Simulation summary

NbC (Fm-3m), tin diffusion by exchange with a vacancy, replacing niobium, with a niobium-site vacancy as its partner / r²SCAN / net Bader charge of the Sn atom in the transition state 1.75 e / local magnetic moment on Sn in the transition state 0 μB / saddle-point relaxation volume 8.9 Å3 / shortest Sn-C interatomic distance at the saddle point 2.19 Å